Simulation summary

[PBEsol] TiNbN2 in I41/amd, (001) surface, 10.7 Å film: work function Φ = 3.11 eV